Computed values

LAK on r2SCAN geometries predicts that an O atom (bonded to 3 In and 1 Zn at 2.05 to 2.21 Å) in amorphous InGaZnO4 (pristine, quenched model 5) (remark: such values missed their lab check; a learned potential made the glass) has a quadrupole coupling C_Q of ¹⁷O of 1.76 MHz.